Calculated properties

Compound & Space group & Method & Remark & Formation enthalpy [eV/atom] \\
\hline
Ni3Ag3In2 & Pm & r2SCAN meta-GGA & doubtful: it includes the strain energy of another functional's geometry & 0.07 \\
RbNaPb2I6 & P4/mmm & DFT-LDA & - & -1.06 \\
hexagonal OsBC & #186 & DFT (PBEsol) & doubtful: it includes the strain energy of another functional's geometry & 0.51 \\
trigonal MoSiC$_{2}$ & #156 & DFT (PBEsol) & - & 0.24 \\
tetragonal VSiO$_{4}$ & #109 & revTPSS & doubtful: it includes the strain energy of another functional's geometry & -2.50 \\
rutile-type tantalum dioxide & - & r2SCAN meta-GGA & doubtful: it includes the strain energy of another functional's geometry & -2.83 \\
monoclinic TiHfSi$_{2}$O$_{8}$ & #3 & DFT (PBE) & - & -2.84 \\
V3WC4 & Pm-3m & MACE-MPA-0 (machine-learned potential) & - & -0.31 \\
hexagonal Ga$_{3}$PAs$_{2}$ & #186 & PET-OMat-S+D3(BJ) (machine-learned potential) & - & -0.31 \\
monoclinic B$_{3}$Al$_{5}$N$_{8}$ & #8 & PET-OMat-S (machine-learned potential) & - & -1.11 \\
tetragonal Ga$_{5}$CoHf & #123 & MACE-MPA-0 (machine-learned potential) & - & -0.38 \\
hexagonal NbVC$_{2}$ & #187 & MACE-MPA-0 (machine-learned potential) & - & -0.19 \\